Calculated properties

HoOCl (space group P4/ncc), orbitals: Cl Ho O | r2SCAN+rVV10 (remark: 4f levels left out) | computed ΔE (lowest direct gap − fundamental gap, free-standing 1L) 0.03 eV | isolated-layer ionization energy IE (work function if metallic) 7.60 eV | vacuum potential step across an isolated monolayer 0.00 eV | computed bulk-to-monolayer band-gap widening 0.25 eV | exfoliation energy 10.7 meV/Å²
HoOBr (space group #129), orbitals: Br Ho O | r2SCAN+rVV10 (remark: 4f levels left out) | computed ΔE (lowest direct gap − fundamental gap, free-standing 1L) 0.00 eV | isolated-layer ionization energy IE (work function if metallic) 7.55 eV | vacuum potential step across an isolated monolayer 0.00 eV | computed bulk-to-monolayer band-gap widening 0.40 eV | exfoliation energy 17.9 meV/Å²
CdI2-type SiS2 | vdW-DF-cx | computed ΔE (lowest direct gap − fundamental gap, free-standing 1L) 0.63 eV | isolated-layer ionization energy IE (work function if metallic) 6.50 eV | vacuum potential step across an isolated monolayer 0.00 eV | computed bulk-to-monolayer band-gap widening 0.07 eV | areal magnetization of an isolated monolayer 0 μB per nm²
2H-NbSe2 (space group #194) | r2SCAN+rVV10 | computed ΔE (lowest direct gap − fundamental gap, free-standing 1L) 1.16 eV | isolated-layer ionization energy IE (work function if metallic) 5.60 eV | vacuum potential step across an isolated monolayer 0.00 eV | computed bulk-to-monolayer band-gap widening 0.08 eV | areal magnetization of an isolated monolayer 9.5 μB per nm²
BiSiSe3 (space group #148) | r2SCAN+rVV10 | computed ΔE (lowest direct gap − fundamental gap, free-standing 1L) 0.28 eV | isolated-layer ionization energy IE (work function if metallic) 5.99 eV | vacuum potential step across an isolated monolayer 0.00 eV | computed bulk-to-monolayer band-gap widening 0.79 eV | areal magnetization of an isolated monolayer 0 μB per nm²